Computed values

According to PBE, Si6CGe5 (Cm) has a near-Fermi-level density of states (DOS, window half-width ≈ 0.4 eV) of 0.093 states/eV per atom.
At the r²SCAN level, F_{O} (next to 1 Ti and 1 W) in TiWO5 (Pmn21) (5% F substitution) shows a near-Fermi-level density of states (DOS, window half-width ≈ 0.4 eV) of 0.102 states/eV per atom.
According to r²SCAN, NbWS3Se (P3m1) has a near-Fermi-level density of states (DOS, window half-width ≈ 0.4 eV) of 0.359 states/eV per atom.
According to PBE, neutral Vac_{Al} in Hf5Al2C3 (R-3m) (calculated in a cell of 30 atoms) has a near-Fermi-level density of states (DOS, window half-width ≈ 0.4 eV) of 0.381 states/eV per atom.